Simulation summary

r²SCAN run on ThIn3 (space group Pm-3m), temperature: 1000, phases: crystal finished: volume of the crystal at 1000 K from ab initio molecular dynamics = 27.60 Å^3/atom